Calculated properties

At the RPBE ΔSCF on r2SCAN+rVV10 geometries level, a surface W atom (bonded to 10 W, and to B and 2 Cl of the adsorbate; 0.2 Å above the adsorbate-free surface's top heavy atom) beside reacted BCl3 (split into BCl (on W) and 2 × Cl (on W)) on bare W(110) surface (0.88 nm⁻² coverage) (remark: its lab check passed, but had no case like this; other products may be lower) shows a W 4f7/2 core-level binding energy relative to E_F (calibrated against one experimental peak) of 31.51 eV and a W 4f7/2 BE shift from the substrate signal of 0.11 eV.